Within RPBE//r2SCAN+rVV10, the reaction Ga* + 3 F* + CH3COOH(g) → Ga vacancy + GaF2(CH3COO)(g) + HF(g) at a top Ga atom (originally bonded to 3 F and 2 O) on fluorinated beta-Ga2O3(010), 11.6 F/nm² (1.37 nm² cell) (remark: r2SCAN+rVV10 missed its lab check on which materials etch; the surface is metastable, as it has a lower form) is found to have an overall reaction energy per atom removed of 1.85 eV.
the SiHBr⁻ + Cl dissociation channel of electron attachment to an isolated SiHClBr molecule was studied in CCSD(T)//ωB97X-D3(BJ) (remark: not checked against measurements), where its thermochemical threshold energy at 0 K equals 1.97 eV.
Within ωB97M-V//ωB97X-D3(BJ), the gas-phase dissociative electron attachment e⁻ + ReO3Me → ReO2Me⁻ + O (remark: not checked against measurements) is found to have a thermochemical threshold energy at 0 K of 4.18 eV.
Within DD-PBE0, the Cl_O defect in a-In-Ga-O (In/Ga = 1/1) (mean over sites, Fermi level at the conduction band minimum, against ½Cl2 and ½O2) (remark: a learned potential made the glass; not checked against measurements) is found to have a formation energy (charge +1) of 2.52 eV.
Within DFT (r2SCAN), Si on the Ni site at the (101) twin boundary in MnP-type NiSi (one antisite atom per 1.01 nm²) (remark: not checked against measurements; the antisite atom relaxes over 1 Å off that site) is found to have a segregation energy from a substitutional site in bulk NiSi (negative if bound) (most stable site) of -1.86 eV.
RuH(PF2)2(PF3)2(ads) → Ru(PF2)2(PF3)2(ads) + H(ads) on the Ru(0001) surface was studied in harmonic transition-state theory on optB88-vdW//rev-vdW-DF2 (remark: the same calculation in rev-vdW-DF2 missed its lab check on barriers; a bond is so stretched that an adsorbate may be little more than its pieces), where its log10 of the forward rate constant in s⁻¹ (200 °C) equals 12.7, its log10 of the forward rate constant in s⁻¹ (300 °C) equals 12.7 and its log10 of the forward rate constant in s⁻¹ (400 °C) equals 12.8.
an isolated slab with 6 metal-atom layers built from bulk ferroelectric Pca21 HfO2 in the (100) orientation (polar axis c, 1×2 cell, bare, doped with 1 Si for Hf per 51 Å² cell, dopants in the second cation layer) was studied in r2SCAN on r2SCAN+rVV10 geometries (remark: not checked against measurements; the doped film is only metastable), where its solution energy (taking up α-cristobalite and giving off monoclinic HfO2) equals 0.384 eV per Si and its change on doping in the vacuum-level step (face near the dopants minus far face) equals -0.20 eV.
cleavage of the Mo(OH)3–OH bond in gas-phase Mo(OH)4 was studied in CCSD(T)//ωB97X-D3(BJ) (remark: not checked against measurements), where its bond dissociation energy at 0 K equals 3.58 eV.
Within ωB97M-V//ωB97X-D3(BJ), the gas-phase dissociation Pd(O2CH)⁻ (rearranged) → Pd + O2CH⁻ (remark: not checked against measurements) is found to have a dissociation energy at 0 K of 0.89 eV.
Within ωB97M-V//ωB97X-D3(BJ), the gas-phase ion-pair formation e⁻ + nPrCHO → nPr⁺ (rearranged) + HCO⁻ + e⁻ (parent molecule: butanal) (remark: not checked against measurements) is found to have a thermochemical threshold energy at 0 K of 10.27 eV.
Within DFT (r2SCAN), a Zn atom (bonded to 4 O at 1.92 to 2.13 Å) in amorphous In-Ga-Zn-O (In:Ga:Zn = 1:3:2) (defect-free, quenched sample 5) (remark: such values missed their lab check; a learned potential made the glass) is found to have a quadrupole coupling C_Q of ⁶⁷Zn of 22.0 MHz and a field-gradient asymmetry η of 0.26.
Within r2SCAN with semicore states, an O atom (bonded to 3 In and 1 Ga at 1.90 to 2.29 Å) in amorphous In-Ga-Zn-O (In:Ga:Zn = 2:2:1) (defect-free, quenched sample 3) (remark: such values missed their lab check; a learned potential made the glass) is found to have a quadrupole coupling C_Q of ¹⁷O of -1.45 MHz.
Within PBE0-D3(BJ)/SMD//B3LYP-D4, the aqueous cleavage of the Ga-O bond of Ga(OH)2(H2O)-OSn(OH)3 (a cluster model of an oxide of In, Ga, Zn or Sn, such as IGZO or ITO) by HF with H3O⁺ (3 further explicit waters, etchant at 1 mol/L, its parts already together, a path on which the metal first binds the new group) (remark: this method missed its lab check; the change with temperature is unreliable; the metal has fewer neighbors than in many solids, so may react far more easily than its film; the metal may hold too few waters; ωB97M-V's barriers on metals are below measured ones; forms with a further bridge, which can be much lower, were left out) is found to have a log10 of the Eyring rate per bond in s⁻¹ (80 °C, 1 mol/L of preassociated etchant) of 9.1.
gaseous ReCl5 was studied in PW6B95-D3(BJ)//ωB97X-D3(BJ) (remark: the singlet is spin-contaminated, so the true gap may be twice this; strong spin-orbit coupling is left out), where its energy of the singlet relative to the triplet equals 27.5 kJ/mol.
Within rev-vdW-DF2//r2SCAN+rVV10, the reaction N-Hf(NH2)(NMe2)2* + NH3 → N-Hf(NH2)2(NMe2)* + HNMe2 (co-reactant's ligand exchange; following N-H* + Hf(NMe2)4 → N-Hf(NMe2)3* + HNMe2 and then N-Hf(NMe2)3* + NH3 → N-Hf(NH2)(NMe2)2* + HNMe2; the grafted Hf is bonded to one NH and one NH2 of the surface) on β-Si3N4(0001) surface with 6.0 NH2/nm² and 6.0 NH/nm² (1.50 nm² cell) (remark: r2SCAN+rVV10 missed its lab check on barriers) is found to have an activation barrier (from the adsorbed state) of 0.74 eV, a transition-state energy (relative to the separated reactants) of 0.22 eV, a reverse barrier (from the adsorbed products) of 0.36 eV and an overall barrier (largest rise from any state to a later one, desorption included) of 0.78 eV.
Ge incorporated on the C sublattice in 4H-silicon carbide (4H polytype, hexagonal (h) C site, neutral) was studied in r2SCAN + T-matrix (remark: not checked against measurements), where its resonant phonon-scattering frequency equals 5.3 THz.